monoclinic AgV(SO4)2 (C2/m, No. 12) was studied in HSE, where its sizes of the largest moments within atomic spheres (V) equals 1.57 μB.